Computed values

1. Ti(OH)3–OTi(OH)3 + H3O⁺(aq) (Ti–O acid hydrolysis, TiO2 cluster model), no further explicit waters, etchant at 1 mol/L, hydrolysis: ωB97M-V/C-PCM//B3LYP-D4 (remark: this method missed its lab check; includes the metal's uptake of water; the metal may hold too few waters; with so few waters the separated reactants lie too high, so the etchant seems too reactive; forms with a further bridge, which can be much lower, were left out) Gibbs energy of the reactant complex relative to the separated reactants (25 °C) -67.9 kJ/mol, Gibbs energy of the transition state relative to the separated reactants (Ti-O breaks and H transfer, 25 °C) -3.8 kJ/mol, Gibbs energy of the product complex relative to the separated reactants (25 °C) 1.0 kJ/mol
2. reaction Rh(C2H4)2(Cp)* → Rh(C2H4)(Cp)* + C2H4* on Rh(100): r2SCAN+rVV10//rev-vdW-DF2 (remark: the same calculation in rev-vdW-DF2 missed its lab check; an adsorbate's ring lies on the surface, and has nearly left its metal; an earlier saddle may be higher) activation barrier from the adsorbed reactant 0.01 eV
3. (111) facet of In2O3 in the bixbyite structure, hydroxylated to 3.4 bridging OH per nm², C atom (in C2H3O2; bonded to 3 H and C) of the adsorbed product of the step OH* + AcOH → OAc* + H2O, surface coverage 0.56 nm⁻²: HSE06 ΔSCF on r2SCAN+rVV10 geometries (remark: not checked against measurements; the product may have lower forms) core-level C 1s binding-energy shift (relative to C bonded to 3 H and C in gaseous AcOH) -1.71 eV
4. zinc blende SiGe, Mn_Si center, an ordered alloy, charge 0, spin 3/2, about C3v symmetry, nucleus: Mn with 4 Ge at 2.45 to 2.51 Å, part of the defect and with the most spin: r2SCAN on HSE06 geometries (remark: not checked against measurements; may be spin-contaminated; sensitive to the k-mesh; rough, as it's sensitive to the k-mesh) quadrupole coupling eQVzz/h of ⁵⁵Mn -56.4 MHz